Simulation summary

| Compound | Symmetry | Case | Theory | Remark | Result |
|---|---|---|---|---|---|
| amorphous InGaZnO_x (In/Ga/Zn molar ratio 1/1/2) | - | In atom (bonded to 6 O; 3.74 Å from the defect) at an O vacancy holding two H (charge +2; as one H on metal and a hydroxyl; the missing O was bonded to 1 In, 1 Ga and 2 Zn; nearest metals Zn at 2.0 Å, Zn at 2.0 Å, In at 2.2 Å, Ga at 2.4 Å and Zn at 3.4 Å) | HSE06 on r²SCAN geometries | such values missed their lab check, which had only other elements; a learned potential made the glass | quadrupole coupling C_Q of ¹¹⁵In 177 MHz |
| a-As2Se3 | - | reaction Se-Se + H2O → Se-OH + H-Se of one molecule with one Se-Se bond, at one 2.36 Å bond picked for a low transition state, with the attacked Se bonded to 1 Se and 1 As, and the leaving Se to 1 Se and 1 As at an angle of 99° to the bond, at the transition state | r²SCAN+rVV10 | a learned potential made the glass; a higher saddle may lie on the way | imaginary wavenumber with the rest of the glass held still 297 cm-1; distance from the attacked Se to the leaving Se 3.86 Å; distance from the attacked Se to the molecule's O 1.92 Å; distance from the molecule's O to the transferred H 1.38 Å; distance from the leaving Se to the transferred H 1.62 Å |
| ordered Hf0.5Zr0.5O2 | Cmmm, no. 65 | manganese interstitial defect (Mn_i) | HSE06 | a lower state may be missing; a charge may not be stable; the carriers may be the host's own; a further charge may be stable; this method missed its lab check | highest stable charge 5 e |
| amorphous In2O3 | - | In atom (bonded to 5 O; 3.99 Å from the defect) at an O vacancy with one H 3.3 Å away (charge -1; as H on metal; the missing O was bonded to 3 In; the metals nearest to the vacant site are In at 1.4 Å, In at 1.9 Å, In at 2.3 Å, In at 3.1 Å and In at 3.8 Å) | r²SCAN | such values missed their lab check, which had only other elements; a learned potential made the glass; metals trap two of the electrons, and in HSE06 such forms are almost never as stable as charge +1 | quadrupole coupling C_Q of ¹¹⁵In 315 MHz; field-gradient asymmetry η 0.07 |
| wurtzite GaN | P63mc | Be on Ga's site next to Sn on Ga's site, in its lowest form at each charge | HSE06 | not checked against measurements | lowest principal value of the elastic dipole (positive if it expands the crystal) (charge 0) -1.9 eV; middle principal value of the elastic dipole (positive if it expands the crystal) (charge 0) -1.5 eV; highest principal value of the elastic dipole (positive if it expands the crystal) (charge 0) -1.0 eV |
| SiHCl3* → SiCl3* + H* over Si-terminated NiSi2(111) in the presence of 5.2 CH2CHCH2 per nm² | - | 1.15 nm² cell | rev-vdW-DF2 | this method missed its lab check on clean surfaces' barriers; the layer has a lower arrangement that the search missed; the surface itself rearranges; the search may have missed a lower arrangement of the layer; no saddle was found on the path; it binds differently on the clean surface | energy of the proposed path's top less that on the clean surface, both relative to the gas 0.39 eV |
| uncovered (111) face of copper | - | band of the C-H stretch of CH bonded to two C and Cu (4 modes per cell) at the reacting site after the step RuCp2 → Ru(C5H5)* + C5H5*, 0.9 nm² cell | r²SCAN+rVV10 | such values missed their lab check in r2SCAN+rVV10; the product may have lower forms | harmonic wavenumber (intensity-weighted mean) 3179 cm-1; anharmonic wavenumber (Morse estimate) 3051 cm-1; harmonic wavenumber with D in place of H 2355 cm-1 |
| a-GeO2 | - | reaction Ge-O + HBr → Ge-Br + H-O of one molecule with one Ge-O bond, at one 1.75 Å bond picked for a low transition state, with the attacked Ge bonded to 4 O, and the leaving O to 2 Ge at an angle of 127° to the bond | rev-vdW-DF2 on r²SCAN+rVV10 geometries | barely checked against measurements; a learned potential made the glass; probably about 0.2 eV too low, to judge by coupled cluster on molecules; the highest of 2 saddles | transition-state energy (relative to the free gas and the empty glass) -0.02 eV; activation barrier (from the molecule's lowest state beside the bond) 0.46 eV |
| bare hexagonal La2O3(0001) | - | Hf atom (bonded to 4 N, and to O of the surface) of intact adsorbed Hf(NMe2)4, coverage 0.83 per nm² | r²SCAN ΔSCF on r²SCAN+rVV10 geometries | its lab check passed, but had no case like this; its calibration, in a metal, may not carry over; a little less sure, as it converged slowly; less sure for a transition metal in a compound | core-level Hf 4f7/2 binding energy (from the vacuum level of the adsorbate-free surface, calibrated to one measured line) 19.90 eV |
| N on O's site near the interface of SiO2 on Si(001) | - | 5.5 Å into the amorphous SiO2 from interface 2, at a site bonded to 2 Si | HSE06 | one site in one model; this method missed its lab check | vertical level above valence band of Si (charge 0 to -1) 1.20 eV; relaxation energy after the vertical transition (charge 0 to -1) 1.13 eV; mass-weighted displacement ΔQ between the charge states (0/-1) 2.2 amu^½ Å |
| β-Si3N4(0001) surface with 6.0 NH2/nm² and 6.0 NH/nm² | - | reaction N-H* + N-Si(NH2)3* → (N)2Si(NH2)2* + NH3 (condensation; following N-H* + SiCl4 → N-SiCl3* + HCl and then N-SiCl3* + NH3 → N-SiCl2(NH2)* + HCl and then N-SiCl2(NH2)* + NH3 → N-SiCl(NH2)2* + HCl and then N-SiCl(NH2)2* + NH3 → N-Si(NH2)3* + HCl; the grafted Si is bonded to one NH of the surface), 1.50 nm² cell | transition-state theory on HSE06-D3(BJ)//r²SCAN+rVV10 with a ωB97M-V cluster correction | not checked against measurements; a higher saddle may lie on the way | log10 of the rate constant of crossing the barrier in s⁻¹ (100 °C) -16.9; log10 of the rate constant of crossing the barrier in s⁻¹ (200 °C) -10.9; log10 of the rate constant of crossing the barrier in s⁻¹ (300 °C) -7.0; log10 of the rate constant of crossing the barrier in s⁻¹ (400 °C) -4.2 |
| rutile tin dioxide | P42/mnm, no. 136 | nitrogen on the oxygen site (NO), net spin 2 μB at charge +3 and 1 μB at charge +2 | DD-r²SCAN + one-dimensional multiphonon theory with HSE06 coupling | it has rearranged away from the named sites; one charge is never the lowest (negative U); from an extrapolated curve; other routes probably dominate; depends on where the coupling is taken; such values missed their lab check badly, and real capture can be far faster | direct multiphonon capture cross-section at 300 K (electron capture at charge +3) 5.1e-16 cm² |
| amorphous In3GaZn2O8 capped with amorphous HfO2 | - | O atom (bonded to 1 Zn at 1.98 Å and 2 Hf at 2.02 to 2.04 Å; 2.2 Å from the defect's centre; 1.5 Å into the amorphous HfO2 from the interface) at an O vacancy with added NH (charge +2; 0.4 Å into the amorphous In3GaZn2O8 from the interface) in a stack | r²SCAN ΔSCF on HSE06 geometries | atoms' shifts narrowly missed their lab check; one small model of the interface; includes a wider rearrangement of the stack; the passivant doesn't stay bonded at the defect; a lower structure may be missing | core-level O 1s binding-energy shift (relative to the same atom without the defect) 0.59 eV |
| gas-phase dissociation SnMe2(iPr) → SnMe2 + iPr | - | - | CCSD(T)//ωB97X-D3(BJ) | not checked against measurements | bond dissociation energy at 0 K 1.38 eV |
| amorphous Si2N2O terminated with 1.7 NH2, 3.4 OH and 3.4 NH per nm² | - | C atom (bonded to O and 2 C, and to N of the surface) of intact adsorbed hexafluoroacetylacetone (enol), coverage 0.85 per nm² | PBEsol ΔSCF on r²SCAN+rVV10 geometries | not checked against measurements; one small patch, and a learned potential made the glass; the surface is metastable, as it has a lower form; at best metastable, as a reacted form is lower | core-level C 1s binding-energy shift (relative to C bonded to O and 2 C in gaseous Hhfac, 1.31, 1.36 and 1.52 Å from its heavy neighbours) -0.84 eV |
| aminated monoclinic HfO2(001), with 3.8 bridging NH2 and 3.8 bridging OH per nm² | - | O atom (bonded to C) of intact adsorbed CO, coverage 0.95 per nm² | PBEsol ΔSCF on r²SCAN+rVV10 geometries | its lab check passed, but had no case like this; the surface is metastable, as it has a lower form; less sure, as electrons probably drifted into a level that the hole pulls down | core-level O 1s binding energy (from the vacuum level of the adsorbate-free surface, calibrated to one measured line) 539.55 eV; core-level O 1s binding-energy shift (relative to the substrate's own line) 4.74 eV |